Calculated properties

amorphous In-Zn oxide (In:Zn = 1:5), O atom (bonded to 1 In and 3 Zn; 3.28 Å from the defect) at an O vacancy (charge +2; the missing O was bonded to 2 In and 2 Zn; nearest metals In at 1.8 Å, Zn at 2.2 Å, Zn at 2.5 Å, In at 2.9 Å and Zn at 3.2 Å) by r²SCAN (remark: such values missed their lab check; a learned potential made the glass) => ¹⁷O C_Q 2.88 MHz, η (EFG) 0.62
amorphous ternary oxide containing indium and zinc in a mole ratio of 2 to 1, O atom (neighbours Zn at 2.01 Å (which has 4 O), In at 2.11 Å (5 O), In at 2.20 Å (5 O), In at 2.32 Å (4 O); 3.29 Å from the defect) at an O vacancy (charge 0; the missing O was bonded to 3 In; nearest metals In at 1.4 Å, In at 2.1 Å, In at 2.4 Å, In at 3.3 Å and In at 3.3 Å) by HSE06 on r2SCAN geometries (remark: such values missed their lab check; a learned potential made the glass; the sign means little, as η is near 1) => ¹⁷O C_Q 1.66 MHz, η (EFG) 0.99
non-crystalline InGaZnO4, O atom (bonded to 2 Ga and 1 Zn; to 1 In, 1 Ga and 2 Zn without the defect; 3.77 Å from the defect) at interstitial H (charge +1; as a hydroxyl; nearest metals Ga at 2.3 Å, Zn at 2.6 Å, In at 2.8 Å, In at 2.9 Å and In at 3.0 Å) by r²SCAN (remark: such values missed their lab check; a learned potential made the glass; includes a lasting rearrangement of the glass) => ¹⁷O C_Q -3.97 MHz, η (EFG) 0.81
amorphous In-Ga oxide (In:Ga = 1:1), O atom (bonded to 1 In and 3 Ga; 3.28 Å from the defect) at an O vacancy (charge +2; the missing O was bonded to 3 In and 1 Ga; nearest metals Ga at 2.0 Å, In at 2.3 Å, In at 2.5 Å, In at 2.7 Å and In at 3.3 Å) by HSE06 on r2SCAN geometries (remark: such values missed their lab check; a learned potential made the glass) => ¹⁷O C_Q -2.83 MHz
In-Ga-Zn oxide (amorphous, 5:1:3 metal atomic ratio), O atom (bonded to 2 In and 2 Zn; 2.58 Å from the defect) at interstitial H (charge -1; as H on metal; nearest metals Zn at 1.6 Å, Zn at 1.7 Å, Zn at 2.9 Å, In at 2.9 Å and Ga at 3.0 Å) by LAK on r2SCAN geometries (remark: such values missed their lab check; a learned potential made the glass; usually not the lowest form at this charge) => ¹⁷O C_Q -1.69 MHz
In-Ga-Zn oxide (amorphous, 1:1:4 metal atomic ratio), O atom (bonded to 1 In, 1 Ga and 1 Zn; 2.80 Å from the defect) at an O vacancy holding one H (charge -1; as H on metal; the missing O was bonded to 2 Ga and 1 Zn; nearest metals Ga at 1.8 Å, Zn at 1.9 Å, Ga at 2.7 Å, Ga at 3.1 Å and Ga at 3.4 Å) by HSE06 on r2SCAN geometries (remark: such values missed their lab check; a learned potential made the glass; it may ionize in a larger cell; metals trap two of the electrons, and in HSE06 such forms are almost never as stable as charge +1) => ¹⁷O C_Q 5.58 MHz
In-Ga-Zn oxide (amorphous, 4:2:3 metal atomic ratio), O atom (bonded to 4 In; to 3 In without the defect; 2.69 Å from the defect) at an O vacancy holding one H (charge -1; as H on metal; the missing O was bonded to 3 In; nearest metals In at 1.7 Å, In at 2.1 Å, In at 2.3 Å, Ga at 3.0 Å and Zn at 3.1 Å) by r²SCAN (remark: such values missed their lab check; a learned potential made the glass; it may ionize in a larger cell; metals trap two of the electrons, and in HSE06 such forms are almost never as stable as charge +1) => ¹⁷O C_Q -1.97 MHz, η (EFG) 0.89
In-Ga-Zn oxide (amorphous, 1:2:1 metal atomic ratio), O atom (bonded to 3 Ga; 2.92 Å from the defect) at an O vacancy (charge +2; the missing O was bonded to 3 Ga; nearest metals Ga at 2.0 Å, Ga at 2.1 Å, Ga at 2.2 Å, Zn at 2.7 Å and Zn at 3.1 Å) by LAK on r2SCAN geometries (remark: such values missed their lab check; a learned potential made the glass) => ¹⁷O C_Q 5.54 MHz
amorphous ternary oxide containing indium and zinc in a mole ratio of 1 to 2, O atom (bonded to 4 In; 3.15 Å from the defect) at interstitial H (charge +1; as a hydroxyl; nearest metals Zn at 2.4 Å, Zn at 2.6 Å, Zn at 2.6 Å, In at 2.7 Å and In at 2.8 Å) by r²SCAN (remark: such values missed their lab check; a learned potential made the glass) => ¹⁷O C_Q 4.73 MHz, η (EFG) 0.41
amorphous In-Ga-Zn oxide (In:Ga:Zn = 3:1:2), O atom (bonded to 1 In, 1 Ga and 1 Zn; 2.76 Å from the defect) at an O vacancy holding two H (charge 0; as two H on metals; the missing O was bonded to 4 In; nearest metals In at 1.9 Å, In at 2.2 Å, In at 2.4 Å, In at 2.4 Å and Ga at 3.4 Å) by HSE06 on r2SCAN geometries (remark: such values missed their lab check; a learned potential made the glass) => ¹⁷O C_Q 4.27 MHz
amorphous Ga-Zn oxide (Ga:Zn = 5:1), O atom (bonded to 3 Ga; 2.98 Å from the defect) at an O vacancy holding one H (charge -1; as H on metal; the missing O was bonded to 3 Ga; nearest metals Ga at 1.6 Å, Ga at 1.8 Å, Ga at 2.1 Å, Ga at 3.4 Å and Ga at 3.4 Å) by HSE06 on r2SCAN geometries (remark: such values missed their lab check; a learned potential made the glass; metals trap two of the electrons, and in HSE06 such forms are almost never as stable as charge +1) => ¹⁷O C_Q 6.16 MHz
non-crystalline In2O3, O atom (bonded to 4 In; 3.08 Å from the defect) at an O vacancy holding two H (charge +2; as one H on metal and a hydroxyl; the missing O was bonded to 4 In; nearest metals In at 2.0 Å, In at 2.1 Å, In at 2.7 Å, In at 2.8 Å and In at 3.8 Å) by r²SCAN (remark: such values missed their lab check; a learned potential made the glass; the sign means little, as η is near 1) => ¹⁷O C_Q 2.93 MHz, η (EFG) 0.98
amorphous In-Zn oxide (In:Zn = 5:1), O atom (bonded to 4 In at 2.13 to 2.24 Å), defect-free, quenched sample 2 by LAK on r2SCAN geometries (remark: such values missed their lab check; a learned potential made the glass) => ¹⁷O C_Q 1.89 MHz
In-Ga-Zn oxide (amorphous, 2:1:3 metal atomic ratio), O atom (bonded to 1 In, 1 Ga and 2 Zn at 1.90 to 2.12 Å), pristine, quenched model 2 by r2SCAN with semicore states (remark: such values missed their lab check; a learned potential made the glass) => ¹⁷O C_Q -3.24 MHz
amorphous ternary oxide containing indium and zinc in a mole ratio of 1 to 1, O atom (bonded to 3 In and 1 Zn; 3.90 Å from the defect) at interstitial H (charge -1; as H on metal; nearest metals In at 1.8 Å, In at 2.0 Å, In at 2.9 Å, In at 2.9 Å and In at 3.0 Å) by r²SCAN (remark: such values missed their lab check; a learned potential made the glass; usually not the lowest form at this charge) => ¹⁷O C_Q 2.79 MHz, η (EFG) 0.58
amorphous In-Ga-Zn oxide (In:Ga:Zn = 1:1:2), O atom (bonded to 3 In and 1 Zn at 1.97 to 2.33 Å), defect-free, quenched sample 4 by HSE06 on r2SCAN geometries (remark: such values missed their lab check; a learned potential made the glass) => ¹⁷O C_Q 1.89 MHz